Computed values

Compound & Space group & Case & Method & Remark & Result \\
\hline
orthorhombic InAlS$_{3}$ & Cmc2$_{1}$ & - & rVV10 & - & frequency of the lowest Γ-point optical mode (negative values denote imaginary frequencies) 41.86 cm⁻¹ \\
Hf5TiMo2C4N4 & C2 & - & DFT (r2SCAN) & - & density ρ 11.32 g cm⁻³; unit-cell parameter a 6.330 angstrom; b 9.047 angstrom; cell length c 6.333 angstrom; conventional unit cell angle β 90.59 degrees; average bond length from Ti to its 6 closest atoms 2.220 angstrom \\
orthorhombic Y$_{4}$BiTe$_{3}$ & Cmmm & - & hybrid DFT (HSE06) & - & bulk modulus B$_{0}$ 65 GPa \\
Cu2SiS3 & Imm2 & (010) surface, 10.8 Å film & DFT (PBEsol) & - & conduction band minimum below the vacuum level 4.37 eV \\
(010)-oriented orthorhombic Ag$_{2}$Nb$_{3}$Se$_{6}$Te surface & Amm2 & d$_{slab}$ = 5.1 Å & hybrid DFT (HSE06) & - & vacuum work function 5.11 eV \\
orthorhombic Y$_{4}$C$_{5}$ & Pbam & B-on-C substitution (B$_{C}$) (site 1 of 3), sublattice concentration 1/20 & r2SCAN+rVV10 & - & substitution energy E$_{sub}$ 1.17 eV \\
hexagonal HfRh$_{3}$Ge$_{2}$ & P6$_{3}$/mmc & - & r2SCAN+SOC & - & electronic DOS in a window of about ±0.4 eV centered on the Fermi energy 0.304 states/eV per atom \\
monoclinic Nb$_{2}$WSi$_{4}$Ge$_{2}$ & C2 & - & DFT (PBEsol) & - & bulk modulus B$_{0}$ 190 GPa \\
tetragonal Ba$_{2}$LaRuS$_{5}$O & I4mm & - & HISS & not the ground state & max. atomic spin moment m$_{s}$ 1.778 Bohr magnetons \\
(100)-oriented monoclinic Rh$_{7}$In$_{3}$ surface & C2/m & d$_{slab}$ = 13.7 Å & DFT (PBEsol) & - & electronic DOS in a window of about ±0.2 eV centered on the Fermi energy 1.323 states/eV per atom \\
monoclinic ScCuSnS$_{3}$ & P2$_{1}$/m & Hg-on-Cu substitution (Hg$_{Cu}$), sublattice concentration 1/6 & DFT (PBEsol) & - & calculated energy gap between occupied and unoccupied states 0.000 eV \\
monoclinic Sc$_{7}$GaN$_{8}$ & C2/m & neutral missing N atom (v$_{N}$) (site 3 of 4), 32-atom host supercell & DFT (r2SCAN) & - & average displacement of first-nearest-neighbor atoms away from the defect site 0.075 angstrom; greatest distance moved by any host atom 0.090 angstrom \\
tetragonal MnCo$_{2}$CSn & P4/mmm & Pd-on-Co substitution (Pd$_{Co}$), sublattice concentration 1/12 & DFT (PBEsol) & doubtful & electronic DOS in a window of about ±0.4 eV centered on the Fermi energy 0.797 states/eV per atom; spin polarisation near the Fermi level -14.08 %; total spin magnetic moment of the cell 3.204 Bohr magnetons; max. atomic spin moment m$_{s}$ 0.682 Bohr magnetons \\
tetragonal ZrNbCN & P4mm & - & SevenNet-l3i5 (machine-learned potential) & - & C$_{44}$ 102.0 GPa; Poisson's ratio from the Hill-averaged bulk and shear moduli 0.275 \\
orthorhombic Ag$_{6}$Cu$_{5}$Al & Amm2 & - & DFT (r2SCAN) & - & unit-cell parameter a 8.974 angstrom; b 2.794 angstrom; cell length c 14.14 angstrom \\
TiVSn & I4/mmm & (001) surface, 14.3 Å film & HSE12s & - & vacuum work function 4.17 eV \\